DSH gives Eu_{La} in double perovskite MgLa2GeO6 (1 out of 6) (remark: doubtful) a calculated largest energy gap near the Fermi level of 6.949 eV.